Simulation summary

r2SCAN meta-GGA predicts that an In atom (bonded to 5 O at 2.05 to 2.29 Å) in amorphous InGaZnO4 of low density (5.53 g/cm³) (defect-free, quenched sample 5) (remark: such values missed their lab check, which had only other elements; a learned potential made the glass) has a quadrupole coupling C_Q of ¹¹⁵In of -250 MHz and a field-gradient asymmetry η of 0.89.